| crystal | system | functional | remark | activation barrier from the adsorbed reactant [eV] |
|---|---|---|---|---|
| reaction Ir(MeCp)(chd)* → Ir(chd)* + (MeCp)* on Ir(211) precovered with 7.7 NH per nm² | 1.82 nm² cell, chd: 1,3-cyclohexadiene | r²SCAN+rVV10//rev-vdW-DF2 | the same calculation in rev-vdW-DF2 missed its lab check on clean surfaces' barriers; an adsorbate's ring lies on the surface, and has nearly left its metal; the barrier may be far too high, as the path may not begin at the reactant's lowest pose | 0.53 |
| reaction Ru(C2H5)Cp(CO)2* → Ru(C2H4)Cp(CO)2* + H* on Ru(10-15) precovered with 11.8 H per nm² | 1.69 nm² cell | RPBE//rev-vdW-DF2 | the barrier may be too high, as the path starts above the reactants' lowest state; the reactant is unbound in this method, so this means little | 1.50 |